Computed values

DFT-LDA run on K [Im3̄m], (001) in-plane biaxial strain of +2% finished: bulk resistivity × MFP, basal plane = 23.05 10⁻¹⁶ Ω m², ρλ product along [001] = 23.03 10⁻¹⁶ Ω m², energy difference ΔE with respect to the unstrained lattice = 1.325 meV/atom, average in-plane normal stress (+ tensile, − compressive) = 0.182 GPa
GGA-PBEsol run on fcc Ir, -1.5% uniaxial deformation along [111] finished: bulk resistivity × MFP, basal plane = 3.638 10⁻¹⁶ Ω m², ρλ product along [001] = 3.808 10⁻¹⁶ Ω m², energy difference ΔE with respect to the unstrained lattice = 6.635 meV/atom, uniaxial tensile stress (negative in compression) = -10.34 GPa
r²SCAN run on VRuGe [P6̄m2], lattice fixed to that of NbRuGe finished: bulk resistivity × MFP, basal plane = 14.56 10⁻¹⁶ Ω m², ρλ product along [001] = 6.233 10⁻¹⁶ Ω m²
GGA-PBEsol run on TiPd2Cd [P4/mmm], on the lattice of TiPd2In finished: bulk resistivity × MFP, basal plane = 10.05 10⁻¹⁶ Ω m², ρλ product along [001] = 10.21 10⁻¹⁶ Ω m²
GGA-PBEsol run on Ta [Im-3m], +1.2% uniaxial strain along [111] finished: bulk resistivity × MFP, basal plane = 4.138 10⁻¹⁶ Ω m², ρλ product along [001] = 4.104 10⁻¹⁶ Ω m², energy difference ΔE with respect to the unstrained lattice = 1.405 meV/atom, uniaxial tensile stress (negative in compression) = 2.223 GPa
r²SCAN run on Ba₂SrNa [P4mm], lattice fixed to that of Ba₂SrCa finished: bulk resistivity × MFP, basal plane = 24.30 10⁻¹⁶ Ω m², ρλ product along [001] = 38.58 10⁻¹⁶ Ω m²
GGA-PBEsol run on HfZnAl₂ [P4/mmm] finished: bulk resistivity × MFP, basal plane = 14.68 10⁻¹⁶ Ω m², ρλ product along [001] = 13.11 10⁻¹⁶ Ω m²
r²SCAN run on SrPdZnGa [R3m] finished: bulk resistivity × MFP, basal plane = 13.46 10⁻¹⁶ Ω m², ρλ product along [001] = 52.05 10⁻¹⁶ Ω m²
GGA-PBEsol run on Ta₄CoP [I422] finished: bulk resistivity × MFP, basal plane = 44.43 10⁻¹⁶ Ω m², ρλ product along [001] = 61.55 10⁻¹⁶ Ω m², ν_H = 0.266, speed of sound (longitudinal, polycrystalline) = 5.389 km s⁻¹, aggregate shear-wave velocity V_S = 3.044 km s⁻¹, Debye temperature (elastic) = 407.6 K
GGA-PBEsol run on Ti₃WRu₂ [P4/mmm] finished: bulk resistivity × MFP, basal plane = 7.783 10⁻¹⁶ Ω m², ρλ product along [001] = 12.24 10⁻¹⁶ Ω m², ν_H = 0.309, speed of sound (longitudinal, polycrystalline) = 5.947 km s⁻¹, aggregate shear-wave velocity V_S = 3.129 km s⁻¹, Debye temperature (elastic) = 426.2 K
GGA-PBEsol run on SrCa3Zn2 [P4mm] finished: bulk resistivity × MFP, basal plane = 16.90 10⁻¹⁶ Ω m², ρλ product along [001] = 19.94 10⁻¹⁶ Ω m², ν_H = 0.234, speed of sound (longitudinal, polycrystalline) = 3.871 km s⁻¹, aggregate shear-wave velocity V_S = 2.283 km s⁻¹, Debye temperature (elastic) = 241.1 K
GGA-PBEsol run on Hf₄CoP [I422] finished: bulk resistivity × MFP, basal plane = 19.08 10⁻¹⁶ Ω m², ρλ product along [001] = 15.58 10⁻¹⁶ Ω m², ν_H = 0.334, speed of sound (longitudinal, polycrystalline) = 4.175 km s⁻¹, aggregate shear-wave velocity V_S = 2.085 km s⁻¹, Debye temperature (elastic) = 269.8 K
GGA-PBEsol run on TiZrWN₃ [P6̄] finished: bulk resistivity × MFP, basal plane = 13.41 10⁻¹⁶ Ω m², ρλ product along [001] = 17.27 10⁻¹⁶ Ω m², ν_H = 0.240, speed of sound (longitudinal, polycrystalline) = 7.601 km s⁻¹, aggregate shear-wave velocity V_S = 4.447 km s⁻¹, Debye temperature (elastic) = 671.5 K
GGA-PBEsol run on Ta₃In [P4/mmm] finished: bulk resistivity × MFP, basal plane = 14.76 10⁻¹⁶ Ω m², ρλ product along [001] = 25.03 10⁻¹⁶ Ω m², ν_H = 0.296, speed of sound (longitudinal, polycrystalline) = 4.311 km s⁻¹, aggregate shear-wave velocity V_S = 2.322 km s⁻¹, Debye temperature (elastic) = 292.6 K
rMS-RPBEl run on MoAs [P-6m2], -2% uniaxial strain along [0001] finished: bulk resistivity × MFP, basal plane = 13.66 10⁻¹⁶ Ω m², ρλ product along [001] = 10.44 10⁻¹⁶ Ω m², energy difference ΔE with respect to the unstrained lattice = 6.173 meV/atom, uniaxial tensile stress (negative in compression) = -6.222 GPa
r²SCAN run on BaMgAu₂ [R3̄m] finished: bulk resistivity × MFP, basal plane = 13.31 10⁻¹⁶ Ω m², ρλ product along [001] = 24.32 10⁻¹⁶ Ω m²